Task: estimate the LDA result for Rb2TeBrCl5 (I4mm) (remark: doubtful: the cell and its end members may not have kept one structure).
Answer: enthalpy of mixing ΔH_mix from the Fm-3m end members Rb₂TeCl₆ and Rb₂TeBr₆ 3.579 meV/atom

Task: estimate the LDA result for Rb₂TeBr₅Cl (I4mm) (remark: doubtful: the cell and its end members may not have kept one structure).
Answer: enthalpy of mixing ΔH_mix from the Fm-3m end members Rb₂TeCl₆ and Rb₂TeBr₆ 3.176 meV/atom